compound; space group; case; theory; result; experimental value
Fe4CoAl5; P4/mmm; -; DFT (PBEsol); "length of lattice vector a 2.839 Å; length of lattice vector c 14.22 Å; theoretical density 6.045 g/cm^3; avg. NN distance r_NN 2.459 Å"; -
Bi3SbSeTe5; R3m; +1% (0001) biaxial strain; HSE06+D3; "length of lattice vector a 4.348 Å; length of lattice vector c 60.86 Å; theoretical density 7.329 g/cm^3; avg. NN distance r_NN 3.031 Å; shortest Te nearest-neighbour distance 3.000 Å; maximum first-shell Te–neighbour separation r_max 3.253 Å"; -
URhGa5; P4/mmm; -; DFT (r2SCAN); "length of lattice vector a 4.286 Å; length of lattice vector c 6.720 Å; theoretical density 9.274 g/cm^3; avg. NN distance r_NN 2.648 Å; shortest U nearest-neighbour distance 2.940 Å; maximum first-shell U–neighbour separation r_max 3.360 Å"; a = 4.299, c = 6.8 Å (HoGa5Co type)
NaBiS2; I41/amd; +0.5% uniaxial strain along [110]; DFT (PBEsol); "length of lattice vector a 5.630 Å; length of lattice vector c 11.61 Å; theoretical density 5.343 g/cm^3; avg. NN distance r_NN 2.801 Å; shortest S nearest-neighbour distance 2.796 Å; maximum first-shell S–neighbour separation r_max 3.010 Å"; -
FePd4Ni4; I4/mmm; +1.5% (110) biaxial strain; DFT (r2SCAN); "length of lattice vector a 7.966 Å; length of lattice vector c 3.687 Å; theoretical density 10.17 g/cm^3; avg. NN distance r_NN 2.556 Å; shortest Ni nearest-neighbour distance 2.477 Å; maximum first-shell Ni–neighbour separation r_max 2.744 Å"; -
Zr5Ge3; P6_3/mcm; +1% (0001) biaxial strain; DFT (r2SCAN); "length of lattice vector a 8.159 Å; length of lattice vector c 5.595 Å; theoretical density 6.941 g/cm^3; avg. NN distance r_NN 2.783 Å; shortest Zr nearest-neighbour distance 2.779 Å; maximum first-shell Zr–neighbour separation r_max 3.609 Å"; "unstrained Zr5Ge3 (Mn5Si3 type, P63/mcm): density 7.29 g/cm³ (x-ray density); unstrained Zr5Ge3 (P63/mcm): a = 7.99 Å"
La3Au2Si4; C2/m; -; DFT (r2SCAN); "length of lattice vector a 11.42 Å; unit-cell edge length b 4.287 Å; length of lattice vector c 8.515 Å; theoretical density 7.447 g/cm^3; avg. NN distance r_NN 2.699 Å; β (conventional cell) 98.97 °"; -
Sc3HfN4; Cmmm; -3% [001] uniaxial strain; DFT (r2SCAN); "length of lattice vector a 6.417 Å; unit-cell edge length b 9.059 Å; length of lattice vector c 3.089 Å; theoretical density 6.832 g/cm^3; avg. NN distance r_NN 2.222 Å; shortest N nearest-neighbour distance 2.206 Å"; -